First-principles data

Crystal; System; Theory; Result
gaseous ZrCl2(NEtMe)⁺; singlet, rearranged, cation of: dichloro(ethylmethylamido)zirconium; ωB97X-D3(BJ); "shortest d(Zr–Cl) 2.290 Å; internuclear separation R(Zr–N) 1.922 Å"
gaseous ZrCl3(NEtMe)⁻; doublet, anion of: trichloro(ethylmethylamido)zirconium; ωB97X-D3(BJ); "length of the shortest bond between central Zr and ligand Cl 2.448 Å; longest Zr(center)–Cl(ligand) distance 2.463 Å; internuclear separation R(Zr–N) 2.039 Å; smallest angle subtended at zirconium by two bonded chlorine atoms 102 °; largest Cl–Zr–Cl bond angle 132 °; smallest Cl–Zr–N bond angle 100 °"
gaseous ZrCl3(OSiH3)⁺; doublet, cation of: trichloro(siloxo)zirconium; ωB97X-D3(BJ); "length of the shortest bond between central Zr and ligand Cl 2.285 Å; longest Zr(center)–Cl(ligand) distance 2.426 Å; internuclear separation R(Zr–O) 1.842 Å; smallest angle subtended at zirconium by two bonded chlorine atoms 67 °; largest Cl–Zr–Cl bond angle 119 °; smallest Cl–Zr–O bond angle 114 °"